Calculated properties

DFT-PBEsol run on (001)-oriented CsC2N5 surface (#15), film 15.0 angstroms in thickness finished: surface energy γ = 0.05 J/m2
DFT-r2SCAN run on Ga2Cu3NiHf2 (#156), V_Ga (q = 0) (next to 6 Cu), simulation box of 32 atoms finished: mean density of states in a window of roughly ±0.4 eV centred on EF = 0.454 states/eV per atom
DFT-HSE06 run on (110)-oriented Cu7Ag3 surface (#99), film 3.9 angstroms in thickness finished: calculated Eg = 0.00 eV
DFT-PBEsol run on (110)-oriented Zn4Ni5Ir surface (#123), film 3.7 angstroms in thickness finished: surface energy γ = 2.10 J/m2
DFT (LDA) run on Ga2BaO4 (#9), Sn_Ga (site 1 of 2), substitution level 1/8 (remark: doubtful: it includes the strain energy of another functional's geometry) finished: substitution energy = 1.63 eV
AM05 run on ordered NbAs0.25P0.75 (#6), Pb_As (site 2 of 2), substitution level 1/4 (remark: doubtful: it includes the strain energy of another functional's geometry) finished: substitution energy = 3.49 eV
DFT-PBEsol run on Al3PdY3Si2, slab model of the (10-10) surface, thickness t ≈ 12 Å (ordered-cell indices), Gd substitution at the outermost Y sites finished: WF = 2.84 eV
r²SCAN+rVV10 run on ScGeTe4 (#36) finished: calculated Eg = 0.00 eV
DFT-PBEsol run on (11-20)-oriented SnLiBr3 surface (#161), film 10.8 angstroms in thickness finished: surface energy γ = 0.18 J/m2
SOGGA run on ordered Mg0.125Cd0.875O (#156), Au_Cd (site 2 of 3), substitution level 1/21 (remark: doubtful: the moment doesn't fit the electron count, so bands are partly filled on this k-mesh) finished: net spin magnetic moment per cell = 0.763 Bohr magnetons, highest spin moment of any atom = 0.222 Bohr magnetons
optB88-vdW run on (100)-oriented Ga2Pt2Ca surface (#139), film 6.1 angstroms in thickness (remark: doubtful: it includes the strain energy of another functional's geometry) finished: surface energy γ = 1.11 J/m2
DFT-PBEsol run on SnPd2Sc, slab model of the (10-10) surface, thickness t ≈ 12 Å (ordered-cell indices), Ni substitution at the outermost Pd sites finished: mean density of states in a window of roughly ±0.2 eV centred on EF = 0.614 states/eV per atom